Simulation summary

a-GeO₂–PbO–Al₂O₃ (53.8 mol% GeO₂, 38.7 mol% PbO, 7.5 mol% Al₂O₃) by r2SCAN meta-GGA (remark: a learned potential made the glass) => static dielectric constant 11.777